First-principles data

a 2-atom Au cluster on bare monoclinic HfO2(-111), lowest form found, unreacted with the surface | HSE06+D3(BJ)//r2SCAN+rVV10 (remark: the same calculation in r2SCAN+rVV10 missed its lab check) | binding energy per atom against isolated adatoms (positive if bound) 1.10 eV | energy to detach one atom as an isolated adatom 2.20 eV | binding energy per atom against free atoms (positive if bound) 2.28 eV
isolated K atom on substrate-free 1H-WSe$_{2}$ single layer with a same-side Se vacancy pair on nearest-neighbour sites of the upper face | r2SCAN+rVV10 (remark: not checked against measurements) | barrier to pass through the sheet from where it lands (from above) 8.06 eV | barrier to pass through the sheet from where it lands (from below) 7.58 eV